{"compound": "V-W-Al compound V3W2Al", "space_group": "No. 123", "system": "Si_Al defect, 1 out of 4", "method": "DFT-HSE06", "remark": "doubtful: the average over energy may be far from the value at the Fermi level itself, and can even change the other way", "electronic density of states near the Fermi level (within about 0.4 eV) [states/eV per atom]": 0.524}
{"compound": "Sr3Nb4O12", "space_group": "Im-3", "system": "neutral Sr-on-Nb antisite, 38-atom cell, from the pure elements", "method": "optB88-vdW", "remark": "doubtful: it includes the strain energy of another functional's geometry", "ΔE_f [eV]": 1.52}
{"compound": "Ca2AuN", "space_group": "Cmcm", "system": "(110) surface, 6.8 Å film", "method": "DFT (LDA)", "electron affinity (EA) [eV]": 2.71}
{"compound": "rubidium potassium gold bromide (RbKAuBr4)", "space_group": "No. 47", "method": "DFT-r2SCAN", "electronic density of states near the Fermi level (within about 0.4 eV) [states/eV per atom]": 0.313, "polycrystalline shear modulus in the Voigt-Reuss-Hill approximation [GPa]": 6.89, "aggregate Young's modulus Y (VRH) [GPa]": 17.43, "energy of mixing ΔE_mix (reference states: K2AuBr4 and Rb2AuBr4, both in space group P4/mmm) [meV/atom]": 0.615, "ν (Hill average)": 0.264, "longitudinal sound velocity v_l (polycrystalline) [km/s]": 2.257}
{"compound": "ordered Sn0.5Ge0.25Si0.25", "space_group": "No. 186", "system": "neutral Si_Sn defect (next to 1 Si and 3 Sn), 32-site supercell", "method": "DFT-HSE06", "electronic density of states near the Fermi level (within about 0.4 eV) [states/eV per atom]": 0.133}
{"compound": "Ca-Hf-Ir compound CaHfIr", "space_group": "No. 129", "system": "(100) facet, 4.5 Å slab", "method": "TM", "remark": "doubtful", "electronic density of states near the Fermi level (within about 0.2 eV) [states/eV per atom]": 0.812}
{"compound": "W-Mo-Cu-Al compound WMo3Cu2Al10", "space_group": "No. 65", "system": "neutral V_Cu defect, 32-site supercell", "method": "DFT-HSE06", "electronic density of states near the Fermi level (within about 0.4 eV) [states/eV per atom]": 0.094}
{"compound": "Ti4Zn", "space_group": "Fmmm", "method": "DFT-r2SCAN", "cell volume per atom [Å³/atom]": 16.6}